DFT results

We ran PBEsol on Ni on Ag's site next to a vacancy of Ag in Ag (Fm-3m) (in the lowest form on its migration path) (remark: a rival form or path lies close; this method missed its lab check) and found that its lowest eigenvalue of the elastic dipole tensor (positive for lattice expansion) is -8.7 eV, its intermediate eigenvalue of the elastic dipole tensor (positive for lattice expansion) is -8.6 eV and its highest principal component of the elastic dipole tensor, P_max (positive for expansion of the host) is -8.6 eV.

When the complex formed by an aluminum-on-zinc substitution and a zinc vacancy in zinc(II) oxide (charge 0, spin 1/2, about C1 symmetry, nucleus: Zn with 4 O at 1.97 to 1.98 Å, 4.81 Å from the atom with the most spin) is calculated with PBEsol on HSE06 geometries, the quadrupole coupling constant of ⁶⁷Zn is 2.01 MHz and the atomic spin population (Voronoi partitioning) is 0.004 electrons.

When ZnO (P63mc) with Sn on 2.08% of the Zn sites (8.8×10²⁰ cm⁻³) (periodic array of neutral dopants, at the undoped r2SCAN lattice, no spin-orbit coupling) is calculated with HSE06 on r²SCAN geometries (remark: not checked against measurements; the conduction band edge is ill-defined), the doping-induced energy shift of the bottom level of the split CB edge manifold is -0.635 eV, the spectral weight of the lowest CBM-derived level is 72 %, the doping-induced shift of the second-lowest level of the split conduction band edge is 0.959 eV and the spectral weight of the second-lowest level of the split conduction band edge is 27 %.

When tricarbonyl(trimethylenemethane)ruthenium adsorbed on a full inhibitor layer of acetylacetone (enol) (bound by Hacac + OH* → C5H7O2* + H2O; 2.8 per nm²), less one molecule per cell, on w-CoO(0001) with a bridging OH density of 5.7 × 10¹⁴ cm⁻² (Co native oxide model) (1.40 nm² supercell, gas pressure 10 Pa) is calculated with transition-state theory on HSE06-D3(BJ)//r²SCAN+rVV10 (remark: not checked against measurements; with estimated vibrations), the lg θeq for molecular adsorption at 250 °C, with no reactions considered is -8.1.

We ran r²SCAN+rVV10 on an MFM capacitor at 0 V (ferroelectric: Pca21 Hf0.5Zr0.5O2 (111), both electrodes: V-terminated VN (111)) (6 cation planes thick, ordered alloy, rock-salt VN strained to fit the film, abrupt single-domain model, polarization counted from cubic fluorite, at the interface that the polarization points toward) (remark: not checked against measurements; the electrode is strained by up to 6.9%; an electrode reconstructed) and found that its density of atomic contacts across the interface between film-side Zr and electrode-side V is 17.7 per nm², its shortest Zr(film)–V(electrode) distance is 2.82 angstrom and its average Zr(film)–V(electrode) contact distance is 3.33 angstrom.

When gaseous Si(CF3)Cl3 (name: trichloro(trifluoromethyl)silane) is calculated with CCSD(T)//ωB97X-D3(BJ), the EA_ad is 0.81 eV.

When the etch step *RuOF + *F → RuOF2(g) (the Ru is an adatom, and takes F from the terrace) on Ru(0001) whose terrace holds 1.0 F atoms per nm² (A = 1.01 nm² per surface cell) is calculated with rev-vdW-DF2//r²SCAN+rVV10 (remark: not checked against measurements; its electronic state is in doubt; the open-shell product is less sure), the overall activation barrier including product desorption (maximum energy increase from any state to a subsequent one) is 4.52 eV.

When the gas-phase dissociative electron attachment e⁻ + AlMe2(AsH3) → AlMe(AsH3) + CH3⁻ is calculated with r²SCAN-D4//ωB97X-D3(BJ) (remark: not checked against measurements), the minimum energy thermochemically required for the reaction at 0 K is 2.39 eV.

When Sc(Me-amd) adsorbed on Sc/Si-terminated ScSi(010) (axes c < a < b) (Me-amd: N,N'-dimethylacetamidinate) is calculated with RPBE//rev-vdW-DF2 (remark: the same calculation in rev-vdW-DF2 missed its lab check; the program warned about an electronic state), the formation energy ΔEf with respect to solid scandium and gaseous CH4, NH3 and H2 is 4.39 eV.

We ran r2SCAN on interstitial H in amorphous In-Ga-Zn-O with an In:Ga:Zn atomic ratio of 3:2:1 (174-atom model no. 3, EF = E_CBM, chemical potential from ½H2) (remark: a learned potential made the glass; not checked against measurements; includes a lasting rearrangement of the glass) and found that its minimum E_form over sites (q = -1, hydroxyl next to 2 trapped electrons) is 0.71 eV.

When SiMe2Cl2 adsorbed on amorphous HfO2 with 6.7 OH per nm² (molecular adsorbate, areal density 0.84 nm⁻²) is calculated with RPBE-D3//r²SCAN+rVV10 (remark: not checked against measurements; one small patch, and a learned potential made the glass; at best metastable, as a reacted form is lower in r2SCAN+rVV10; a bond of the surface opens), the adsorption energy E_ads (negative = exothermic) is -0.69 eV.

When gaseous Rh(NH2)2 (name: diamidorhodium) is calculated with CCSD(T)//ωB97X-D3(BJ) (remark: not checked against measurements; a ground state's spin is unsure; spin-contaminated), the vertical detachment energy (VDE) of the anion is 1.51 eV.

When the reaction CHO2* + H2O → HCOOH + OH* at a full inhibitor layer of HCOOH (bound by HCOOH → CHO2* + ½ H2; 6.7 per nm²) on bare copper(111) (slab cell with a surface area of 1.48 nm²) is calculated with RPBE//r²SCAN+rVV10 (remark: r2SCAN+rVV10 missed its lab check on layers' densities and losses), the apparent barrier (transition state vs. separated reactants) is 0.36 eV, the ΔEr for forming the adsorbed products from the non-interacting reactants is 0.30 eV, the E(separated products) − E(separated reactants) is -0.39 eV and the ΔE_des (gaseous product) is -0.69 eV.

When one Ar atom in amorphous SiOₓ with x = 1.75 (modelled as Si40O70) is calculated with transition-state theory on r²SCAN on r²SCAN+rVV10 geometries (remark: not checked against measurements; the glass is a bond-switching model; uncertain by an order of magnitude or more; a real film may be far more permeable), the decadic logarithm of the gas permeability coefficient in mol/(m s Pa), low-concentration limit, 200 °C, median of 5 model cells is -29.1, the decadic logarithm of the gas permeability coefficient in mol/(m s Pa), low-concentration limit, 400 °C, median of 5 model cells is -24.6 and the decadic logarithm of the gas permeability coefficient in mol/(m s Pa), low-concentration limit, 900 °C, median of 5 model cells is -20.1.

When Hf0.5Zr0.5O2:Pb (Pca2₁, 6.25% cation-site substitution, 3.12% of O sites vacant for charge balance) (unstressed, one Hf15Zr15Pb2O62 special quasi-random structure, single-domain, long axis labelled 1, positive 3 along the polarization relative to the fluorite parent phase) is calculated with HSE06 (remark: not checked against measurements), the elastic constant C44 is 87 GPa, the elastic constant C55 is 76 GPa and the elastic constant C66 is 104 GPa.

When Si dangling bond with two N and one O back bonds near the Si(001)/Si4O5N2 interface (4.1 Å into the amorphous Si4O5N2 from interface 1, EF at the VBM of Si, vs. H2 molecules) is calculated with r2SCAN (remark: one site in one model; not checked against measurements), the defect formation energy from the H-passivated site, charge state +1 is 1.09 eV, the defect formation energy from the H-passivated site, charge state 0 is 0.63 eV and the defect formation energy from the H-passivated site, charge state -1 is 1.69 eV.